DFT results

crystal & space group & method & formation energy [eV per atom] \\
\hline
Ba$_{11}$Ta$_6$S$_{26}$ & P1, No. 1 & r2SCAN+rVV10 & -1.9 \\
BaScGe & P4/nmm, No. 129 & r2SCAN & -0.7 \\